{"compound": "monoclinic ZrO2", "space_group": "P21/c", "system": "Cl on O's site next to F on O's site, charge -1, spin 1/2, on the O site with 3 Zr at a mean 2.09 Å and the O site with 3 Zr at a mean 2.09 Å, about C1 symmetry, nucleus: Zr with 7 O at 2.06 to 2.29 Å, 3.26 Å from the atom with the most spin", "method": "HSE06", "remark": "hardly checked against measurements for such a metal; this charge is never the stable one; the orbital term is left out, and may be large; the isotropic part lacks core polarization", "⁹¹Zr anisotropic hyperfine coupling constant b (A∥ = a + 2b) [MHz]": -2.23}
{"compound": "HfZrO4", "space_group": "Pc", "system": "Cr on Hf's site, polar orthorhombic phase, Hf and Zr in alternate (001) planes, charge +1, spin 1/2, about C1 symmetry, nucleus: Zr with 7 O at 2.03 to 2.30 Å, 3.33 Å from the atom with the most spin", "method": "PBEsol on HSE06 geometries", "remark": "hardly checked against measurements for such a metal; may be spin-contaminated; the isotropic part lacks core polarization", "⁹¹Zr anisotropic hyperfine coupling constant b (A∥ = a + 2b) [MHz]": -1.62}
{"compound": "ZrSiO4", "space_group": "I41/amd", "system": "F on O's site next to a vacancy of Zr, charge 0, spin 1/2, about C1 symmetry, nucleus: Zr with 8 O at 1.98 to 2.41 Å, 2.41 Å from the atom with the most spin", "method": "PBEsol on HSE06 geometries", "remark": "this charge is never the stable one; the isotropic part lacks core polarization", "⁹¹Zr anisotropic hyperfine coupling constant b (A∥ = a + 2b) [MHz]": 0.34}